r2SCAN+U run on LiSnVCl6 [P-31c] finished: V/N = 24.0 Å3/atom
r²SCAN run on Ba2Ga7Sn [P-4m2] finished: V/N = 23.6 Å3/atom